Calculated properties

Crystal	Symmetry	Functional	Density of states within about 0.4 eV of the Fermi level [states/eV per atom]
Ta2Nb4As3N3	Cm	SOGGA	0.271
YIrAgAl5	C2/m	r²SCAN	0.311